{"compound": "In₃P₂As", "space_group": "P3m1, #156", "method": "HSE06@PBE", "computed band gap [eV]": 1.06}
{"compound": "HfZr3Pt4Ge4", "space_group": "P-43m", "method": "HSEsol", "computed band gap [eV]": 1.62}